V_Pt center (V = vanadium) in free-standing monolayer PtSe2 (1T polytype) by HSE06 (remark: such sites, shapes and spins missed their lab check) -> minimum V–Se distance for defect charge -1 2.58 angstrom, Bader charge of the V atom in charge state -1 1.47 e